Calculated properties

Si2Zr in No. 15 by PBEsol => density of states within about 0.4 eV of the Fermi energy 0.272 states/eV per atom
AgMgY2 in No. 225 by HISS => density of states within about 0.4 eV of the Fermi energy 0.649 states/eV per atom
BaGa4Pd3 in No. 123 by r2SCAN => density of states within about 0.4 eV of the Fermi energy 0.416 states/eV per atom
InNb3 in No. 123 by HSE06 => density of states within about 0.4 eV of the Fermi energy 0.462 states/eV per atom